Computed values

Formula	Symmetry	Functional	Result
orthorhombic GaZn₃Sc₃	Imm2, orthorhombic	DFT (r2SCAN)	PDOS(E_F) of scandium 3d orbitals per eV per atom of Sc 1.01; PDOS(E_F) of zinc 3d orbitals per eV per atom of Zn 0.015; PDOS(E_F) of gallium 4s orbitals per eV per atom of Ga 0.012; PDOS(E_F) of gallium 4p orbitals per eV per atom of Ga 0.26
orthorhombic SnTi₂	Cmcm, orthorhombic	DFT (r2SCAN)	PDOS(E_F) of titanium 3d orbitals per eV per atom of Ti 0.88; PDOS(E_F) of tin 5s orbitals per eV per atom of Sn 0.004; PDOS(E_F) of tin 5p orbitals per eV per atom of Sn 0.098
tetragonal ordered Zr₃In₀.₂₅Al₀.₇₅	P4/mmm, tetragonal	DFT (r2SCAN)	PDOS(E_F) of zirconium 4d orbitals per eV per atom of Zr 0.75; PDOS(E_F) of indium 5s orbitals per eV per atom of In 0.014; PDOS(E_F) of indium 5p orbitals per eV per atom of In 0.22; PDOS(E_F) of aluminum 3p orbitals per eV per atom of Al 0.20
tetragonal AgPt₂Rh	P4/mmm, tetragonal	DFT (r2SCAN)	PDOS(E_F) of rhodium 4d orbitals per eV per atom of Rh 1.35; PDOS(E_F) of platinum 5d orbitals per eV per atom of Pt 0.67; PDOS(E_F) of silver 4d orbitals per eV per atom of Ag 0.098